DFT results

[PBEsol] In3Au2Sb2P3 (space group Cm): formation energy = 0.03 eV atom⁻¹
[HSE06] Al2BP3 (space group Imm2, orthorhombic): formation energy = -0.48 eV atom⁻¹
[vdW-DF-C09] CsK2Cl3 (space group Immm) (remark: doubtful: it includes the strain energy of another functional's geometry): formation energy = -2.32 eV atom⁻¹
[SG4] InPtZr (space group F-43m, cubic) (remark: doubtful: it includes the strain energy of another functional's geometry): formation energy = -0.69 eV atom⁻¹
[GAM] NiMnS4 (space group C2/m, monoclinic) (remark: doubtful: it includes the strain energy of another functional's geometry): formation energy = 0.05 eV atom⁻¹
[BEEF-vdW] AlGaPt2Sr2 (space group Ibam, orthorhombic) (remark: doubtful: it includes the strain energy of another functional's geometry): formation energy = -0.81 eV atom⁻¹
[WC] tetragonal WO3 (space group P4/nmm, tetragonal): formation energy = -2.18 eV atom⁻¹; vs measured: WO3 (P21/c): formation enthalpy = -841 kJ/mol (298 K)
[HSE06] Al2In2ScN5 (space group Cm, monoclinic): formation energy = -0.86 eV atom⁻¹